First-principles data

crystal, space group, method, V/N [Å^3/atom]
K2Au, I4/mmm, PBE, 44.5